DFT results

Compound & Space group & Method & Result \\
\hline
Sr2PuO4 & Pbam & DFT-r2SCAN & m$_{h}$* (∥ b) 8.3 mₑ; effective mass of holes in the a direction 44 mₑ \\
Na$_{6}$AuF$_{12}$ & #2 & DFT-r2SCAN & E above hull 49 meV atom⁻¹; cohesive energy 3.27 eV/atom; crystallographic density D$_{x}$ 3.62 g/cm³; E$_{form}$ (SOC) -2.207 eV/atom \\
Ba$_{3}$CrTa$_{2}$O$_{9}$ & #12 & r2SCAN+U & magnitude of the Cr spin magnetic moment with spin-orbit coupling 3.08 Bohr magnetons \\
KAuBr2Cl2 & C2/c & DFT-HSE06 & calculated direct gap E$_{g}$^dir 2.44 eV; calculated band gap with SOC 2.33 eV; calculated SOC-corrected minimum direct gap 2.44 eV \\
C$_{32}$H$_{24}$N$_{2}$O$_{14}$Rh$_{2}$ & #2 & r2SCAN+rVV10 & H–C nearest-neighbor distance 1.08 Å; shortest O–O distance 1.21 Å; C–O nearest-neighbor distance 1.27 Å; N–C nearest-neighbor distance 1.34 Å; shortest C–C distance 1.38 Å; Rh–O nearest-neighbor distance 2.02 Å \\
La$_{5}$Sn$_{3}$Cl & #193 & DFT-r2SCAN & elastic stiffness constant C$_{11}$ 114 GPa; elastic stiffness constant C$_{12}$ 38.9 GPa; elastic stiffness constant C$_{13}$ 34.0 GPa; elastic stiffness constant C$_{33}$ 72.2 GPa; elastic stiffness constant C$_{44}$ 33.1 GPa \\
GdPt$_{2}$Si$_{2}$ & #129 & DFT-r2SCAN & ΔE$_{f}$ -1.15 eV/atom \\
Y$_{4}$MnSe$_{7}$ & #8 & r2SCAN+rVV10 shifted to the HSE06 gap & calculated excess of the optical onset over the energy gap 0.79 eV; direct absorption edge (α = 10 μm⁻¹) 3.11 eV; α at 589 nm (direct transitions only) 0.82 per μm; ideal solar cell efficiency for a 0.5 μm thick absorber with direct absorption only 13.2 % \\
Sn4(PO4)3 & P63 & DFT-r2SCAN & electron occupation of the 2p subshell per oxygen atom 5.0; occupied O 2p band center relative to the valence band maximum -3.67 eV \\
K$_{3}$NaSn$_{2}$O$_{6}$ & #12 & DFT-HSE06 & calculated bandgap 4.34 eV \\
CaLaPS & #160 & r2SCAN+rVV10 shifted to the HSE06 gap & n$_{⊥c}$ (λ = 589 nm) 3.38; refractive index n$_{c}$ at 589 nm 3.49 \\
D022 NbPd3 & I4/mmm & DFT-r2SCAN & absorption cross section per particle volume (C$_{abs}$/V) for a small sphere immersed in water, 400 to 700 nm 6.0 μm²/μm³; absorption cross section per particle volume (C$_{abs}$/V) for a small sphere immersed in water, 700 to 1350 nm 2.9 μm²/μm³ \\